r2SCAN predicts that Pd2Sn4Sb3 in R-3m (nonmagnetic calculation) has a mean atomic volume of 25.4 Å^3/atom. r2SCAN predicts that Rb2Nb3Re3Te6 in P-6 has a D_calc of 7.24 g cm⁻³ and a cohesive energy per atom of 4.68 eV/atom. r2SCAN gives Y2Os2Rh3B4 in Fmmm a calculated VBM–CBM gap of 0.00 eV. r2SCAN+rVV10 predicts that Sc4I3Cl3 in Cm has a mean atomic volume of 29.4 Å^3/atom. G₀W₀@r2SCAN, before the exciton gives Rb4OBr2 in I4/mmm a one-shot GW bandgap before subtracting the exciton binding energy of 2.47 eV. r2SCAN+U gives Ni2CoCl6 in P-31m a D_calc of 3.33 g cm⁻³ and a ΔE vs. competing phases of 1 meV/atom. PBE gives Cs2CaSn4 in Cmcm a mean atomic volume of 48.5 Å^3/atom. r2SCAN+rVV10 gives CoO(OH) in Pnma a net magnetic moment μ of 0.00 μB/atom.